r²SCAN+rVV10 gives BaGeI₄ [P2/c] an average volume per atom of 41.0 Å³/atom.